DFT results

[ωB97M-V/SMD//B3LYP-D4 with no outer waters] [Ru(NH₃)₃(H₂O)₄]⁴⁺ in aqueous solution, capped trigonal prismatic shape, total spin S = 0: WBO_min(Ru–NH3) = 0.56, WBI_max(Ru-NH3) = 0.65, lowest Ru–H2O bond order (Wiberg) = 0.30, maximum Ru–OH₂ Wiberg bond index = 0.40